Within r2SCAN+rVV10, the reaction Hf-O-H* + Ti(OMe)4 → Hf-O-Ti(OMe)3* + MeOH (next cycle's ligand exchange; following O-H* + HfCl4 → O-HfCl3* + HCl and then O-HfCl3* + H2O → O-HfCl2(OH)* + HCl and then O-HfCl2(OH)* + H2O → O-HfCl(OH)2* + HCl and then O-HfCl(OH)2* + H2O → O-Hf(OH)3* + HCl; the grafted Hf is bonded to one O and one OH of the surface) on alpha-cristobalite SiO₂ (101) surface, single silanol coverage 4.9 /nm² (1.63 nm² cell) is found to have a H-O distance at the transition state (a bond that the reaction forms) of 1.23 Å, a Ti-O distance at the transition state (a bond that the reaction forms) of 2.03 Å, a O-H distance at the transition state (a bond that the reaction breaks) of 1.19 Å, a Ti-O distance at the transition state (a bond that the reaction breaks) of 2.01 Å and a lower bound on the transition state's imaginary frequency of 957 cm-1.

The reaction N-H* + MoO2Cl2 → N-MoOCl2(OH)* on (111)-oriented TiN terminated by a full monolayer of NH instead of the next plane of nitrogen (0.93 nm² cell) was studied in r2SCAN+rVV10, where its H-O distance at the transition state (a bond that the reaction forms) equals 1.01 Å, its Mo-N distance at the transition state (a bond that the reaction forms) equals 3.24 Å, its N-H distance at the transition state (a bond that the reaction breaks) equals 1.69 Å, its lower bound on the transition state's imaginary frequency equals 45 cm-1 and its zero-point correction to the transition-state energy (relative to the separated reactants) equals -0.03 eV.

The reaction RuO3(OH)* + H2 → (RuO3(OH)·H2)* (with its H-H bond parted) on Cu2O(100) with 5.6 bridging OH per nm² (a model of copper's native oxide), carrying the product of O-H* + RuO4 → O-RuO3(OH)* (1.43 nm² cell) was studied in r2SCAN+rVV10 (remark: the precursor's own reaction is doubtful), where its H-O distance at the transition state (a bond that the reaction forms, shorter of two) equals 1.45 Å, its H-O distance at the transition state (a bond that the reaction forms, longer of two) equals 1.67 Å, its H-H distance at the transition state (a bond that the reaction breaks) equals 0.85 Å, its lower bound on the transition state's imaginary frequency equals 874 cm-1 and its zero-point correction to the transition-state energy (relative to the separated reactants) equals 0.08 eV.

The reaction O-H* + Hf(OiPr)4 → O-Hf(OiPr)3* + iPrOH (first ligand exchange) on hydroxylated m-HfO₂(1̄11) (2.3 terminal OH nm⁻², 2.3 bridging OH nm⁻²) (1.31 nm² cell) was studied in r2SCAN+rVV10, where its H-O distance at the transition state (a bond that the reaction forms) equals 1.12 Å, its Hf-O distance at the transition state (a bond that the reaction forms) equals 2.19 Å, its O-H distance at the transition state (a bond that the reaction breaks) equals 1.32 Å, its Hf-O distance at the transition state (a bond that the reaction breaks) equals 2.14 Å and its lower bound on the transition state's imaginary frequency equals 553 cm-1.

Within r2SCAN+rVV10, the reaction O-H* + MoO2Cl2 → O-MoOCl2(OH)* on amorphous TiO2 with 4.1 OH per nm² (1.46 nm² cell) (remark: one patch of a glass that a learned potential made) is found to have a H-O distance at the transition state (a bond that the reaction forms) of 1.17 Å, a Mo-O distance at the transition state (a bond that the reaction forms) of 2.10 Å, a O-H distance at the transition state (a bond that the reaction breaks) of 1.28 Å and a lower bound on the transition state's imaginary frequency of 1339 cm-1.

The reaction C2H5O* + H2O → EtOH + OH* at a full inhibitor layer of ethanol (bound by EtOH → C2H5O* + ½ H2; 6.7 per nm²) on bare W(110) (1.48 nm² cell) was studied in r2SCAN+rVV10, where its H-O distance at the transition state (a bond that the reaction forms) equals 1.28 Å, its O-H distance at the transition state (a bond that the reaction breaks) equals 1.12 Å, its O-W distance at the transition state (a bond that the reaction breaks, shorter of two) equals 2.10 Å, its O-W distance at the transition state (a bond that the reaction breaks, longer of two) equals 3.29 Å, its lower bound on the transition state's imaginary frequency equals 190 cm-1 and its zero-point correction to the transition-state energy (relative to the separated reactants) equals 0.04 eV.

The reaction OH* + aniline → NHPh* + H2O (surface group's replacement) on hydroxylated β-Ga₂O₃(010) with 5.8 terminal and 5.8 bridging OH/nm² (1.37 nm² cell) was studied in r2SCAN+rVV10, where its H-O distance at the transition state (a bond that the reaction forms) equals 1.13 Å, its Ga-N distance at the transition state (a bond that the reaction forms) equals 2.04 Å, its N-H distance at the transition state (a bond that the reaction breaks) equals 1.41 Å, its Ga-O distance at the transition state (a bond that the reaction breaks) equals 2.20 Å and its lower bound on the transition state's imaginary frequency equals 625 cm-1.

The reaction pyrrole → NC4H4* + H* (by N-H scission) on amorphous Al₂O₃ with 7.2 OH/nm² (1.11 nm² cell) was studied in r2SCAN+rVV10 (remark: one patch of a glass that a learned potential made; the slab has a lower form), where its H-O distance at the transition state (a bond that the reaction forms) equals 1.04 Å, its N-Al distance at the transition state (a bond that the reaction forms) equals 2.50 Å, its N-H distance at the transition state (a bond that the reaction breaks) equals 1.58 Å and its lower bound on the transition state's imaginary frequency equals 65 cm-1.

The reaction C7H5O2* + H* → PhCOOH at a full inhibitor layer of benzoic acid (bound by PhCOOH + NH2* → C7H5O2* + NH3; 4.3 per nm²) on a-Si₃N₄ with 4.3 NH₂/nm² and 4.3 NH/nm² (1.16 nm² cell) was studied in r2SCAN+rVV10 (remark: one patch of a glass that a learned potential made; the saddle may be that of another motion; the slab has a lower form), where its H-O distance at the transition state (a bond that the reaction forms) equals 0.97 Å, its N-H distance at the transition state (a bond that the reaction breaks) equals 2.41 Å, its O-Si distance at the transition state (a bond that the reaction breaks) equals 3.39 Å, its lower bound on the transition state's imaginary frequency equals 65 cm-1 and its zero-point correction to the activation barrier equals -0.03 eV.

Within r2SCAN+rVV10, the reaction EtOH → OEt* + H* (by O-H scission; EtOH = ethanol) on amorphous Ta₂O₅ with 4.7 OH/nm² (1.27 nm² cell) (remark: one patch of a glass that a learned potential made; the slab has a lower form) is found to have a H-O distance at the transition state (a bond that the reaction forms) of 1.22 Å, a O-Ta distance at the transition state (a bond that the reaction forms) of 2.08 Å, a O-H distance at the transition state (a bond that the reaction breaks) of 1.20 Å and a lower bound on the transition state's imaginary frequency of 1020 cm-1.

The reaction H2O → OH* + H* (dissociative adsorption) on clean molybdenum (110) surface (1.12 nm² cell) was studied in r2SCAN+rVV10, where its H-O distance at the transition state (a bond that the reaction breaks) equals 1.19 Å and its lower bound on the transition state's imaginary frequency equals 1191 cm-1.

Within r2SCAN+rVV10, the reaction RuO3(OH)* + H2 → RuHO2(OH)2* on AlN(0001), with NH2 on three in four of the top Al atoms and NH3 on the rest, carrying the product of N-H* + RuO4 → N-RuO3(OH)* (1.00 nm² cell) (remark: the polar slab has an unscreened field; the reference surface relaxed to a lower form; the surface rearranged as it relaxed) is found to have a H-O distance at the transition state (a bond that the reaction forms) of 1.26 Å, a Ru-H distance at the transition state (a bond that the reaction forms) of 1.97 Å, a H-H distance at the transition state (a bond that the reaction breaks) of 1.01 Å and a lower bound on the transition state's imaginary frequency of 1824 cm-1.

Within r2SCAN+rVV10, the reaction BuPO3H2 → O2P(OH)Bu* + H* (by O-H scission; BuPO3H2 = butylphosphonic acid) on disordered RuO₂ adlayer on Ru(0001) with surface OH coverage of 3.8 per nm² (model of native RuOx on Ru) (1.57 nm² cell) (remark: a structure isn't fully relaxed; one patch of a glass that a learned potential made) is found to have a H-O distance at the transition state (a bond that the reaction forms) of 1.23 Å, a O-H distance at the transition state (a bond that the reaction breaks) of 1.15 Å and a lower bound on the transition state's imaginary frequency of 327 cm-1.

The reaction Hacac → acac* + H* (by O-H scission; Hacac = acetylacetone (enol)) on hydroxylated monoclinic ZrO2(-111), with 4.5 bridging OH per nm² (1.33 nm² cell) was studied in r2SCAN+rVV10, where its H-O distance at the transition state (a bond that the reaction forms) equals 1.43 Å, its O-Zr distance at the transition state (a bond that the reaction forms) equals 2.25 Å, its O-H distance at the transition state (a bond that the reaction breaks) equals 1.09 Å and its lower bound on the transition state's imaginary frequency equals 451 cm-1.

Within r2SCAN+rVV10, the reaction RuCp2 → C10H9Ru* + H* (by C-H scission; RuCp2 = bis(cyclopentadienyl)ruthenium) on amorphous WO₃ with 4.1 × 10¹⁴ OH/cm² (model of W native oxide) (1.46 nm² cell) (remark: one patch of a glass that a learned potential made) is found to have a H-O distance at the transition state (a bond that the reaction forms) of 1.35 Å, a C-W distance at the transition state (a bond that the reaction forms) of 2.23 Å, a C-H distance at the transition state (a bond that the reaction breaks) of 2.07 Å and a lower bound on the transition state's imaginary frequency of 815 cm-1.

Within r2SCAN+rVV10, the reaction OH* + MeSO3H → O3SMe* + H2O (surface group's replacement) on hydroxylated bixbyite In₂O₃(111) (3.4 bridging OH nm⁻²) (1.78 nm² cell) (remark: the saddle covers only a later part of the step) is found to have a H-O distance at the transition state (a bond that the reaction forms) of 1.00 Å, a In-O distance at the transition state (a bond that the reaction forms) of 3.68 Å, a O-H distance at the transition state (a bond that the reaction breaks) of 1.65 Å, a In-O distance at the transition state (a bond that the reaction breaks, shorter of two) of 2.58 Å, a In-O distance at the transition state (a bond that the reaction breaks, longer of two) of 2.73 Å and a lower bound on the transition state's imaginary frequency of 67 cm-1.

The reaction Hacac → acac* + H* (by O-H scission; Hacac = acetylacetone (enol)) on Co native oxide surface model: wurtzite CoO(0001), 5.7 OH/nm², all bridging (1.40 nm² cell) was studied in r2SCAN+rVV10 (remark: the saddle may be that of another motion), where its H-O distance at the transition state (a bond that the reaction forms) equals 0.97 Å, its O-Co distance at the transition state (a bond that the reaction forms) equals 2.13 Å, its O-H distance at the transition state (a bond that the reaction breaks) equals 1.97 Å and its lower bound on the transition state's imaginary frequency equals 105 cm-1.

Within r2SCAN+rVV10, the reaction Hacac → acac* + H* (by O-H scission; Hacac = acetylacetone (enol)) on model native oxide of Mo: a-MoO₃, 4.1 OH nm⁻² (1.46 nm² cell) (remark: one patch of a glass that a learned potential made) is found to have a H-O distance at the transition state (a bond that the reaction forms) of 1.21 Å, a O-Mo distance at the transition state (a bond that the reaction forms) of 1.93 Å, a O-H distance at the transition state (a bond that the reaction breaks) of 1.19 Å and a lower bound on the transition state's imaginary frequency of 436 cm-1.